Calculated properties

| crystal | symmetry | case | method | remark | result |
|---|---|---|---|---|---|
| YSc2Te4 | C2/m | (001) surface, 12.8 Å film | r2SCAN+SOC | doubtful: it includes the strain energy of another functional's geometry | surface energy 0.9 J/m² |
| Heusler TiCu2Al | - | Mg_Al defect, 1 in 8 | SevenNet-0 (machine-learned potential) | - | substitution energy 0.8 eV |
| stannite-type CZTSe | - | Pt_Sn defect, 1 in 4 | vdW-DF-cx | doubtful: it includes the strain energy of another functional's geometry | substitution energy 2.0 eV |
| PtNi2Cu3 | Cm, no. 8 | - | r2SCAN meta-GGA | doubtful: a missing or small moment may come from starting with too little spin, or none | density of states within about 0.2 eV of the Fermi level 0.939 states/eV per atom |
| BaLa2Zn3 | P4/mmm, no. 123 | (101)-oriented surface, 14.3 Å film | HISS | - | density of states within about 0.2 eV of the Fermi level 0.771 states/eV per atom |
| Mn8Al7As | Cmmm, no. 65 | middle pair | PBEsol+DMFT | - | largest lasting moment of a d shell in the paramagnet 2.456 μB; largest instantaneous moment of a d shell 2.912 μB |
| CsRbZn2P2 | P-3m1 | Ba substituting for Cs, 1 in 4 | HSE06 hybrid DFT | doubtful: it includes the strain energy of another functional's geometry | substitution energy -0.1 eV |
| TiVSn | I4/mmm, no. 139 | - | DFT (PBEsol) | without LO-TO splitting | top optical phonon 293 cm⁻¹ |